a (001)-oriented wolframite-type nickel(II) tungstate surface (7.4 Å slab) was studied in PBEsol, where its surface energy per unit area equals 1.41 J m-2.
Within PBEsol, a (11-20)-oriented ordered Cd0.5Zn0.5Te surface in No. 156 (4.4 Å slab) is found to have a mean NN distance of 2.601 Å, a slab thickness between the outermost nuclei of 2.900 Å and a minimum distance between any two atoms of 2.554 Å.
Within PBEsol, a substitutional K impurity at the Sr site in SrPb3S2Se2 in No. 166 (substituted fraction x = 1/4) is found to have a unit-cell parameter a of 4.257 Å, a lattice parameter c of 41.87 Å, an average bond length at the dopant site (6 nearest neighbors) of 3.172 Å and a relative change in volume per atom of -0.326 %.
A substitutional As impurity at the Se site in ordered CdSe0.5Te0.5 in No. 160 (substituted fraction x = 1/7) was studied in PBEsol, where its unit-cell parameter a equals 4.422 Å, its lattice parameter c equals 21.98 Å, its average bond length at the dopant site (4 nearest neighbors) equals 2.573 Å and its relative change in volume per atom equals -0.453 %.